Computed values

As measured, Ti2O3 (R-3c) has a work function of 3.9 eV (single crystal, (10-12) face, UHV cleaved). DFT-PBE predicts that a (001) slab of Th2S3-type titanium(III) oxide (thickness t = 4.1 Å) has a work function of 3.71 eV.

EAM (force field) predicts that CoFe$_{3}$ (Cmmm) has a volume of 11.5 Å³ per atom.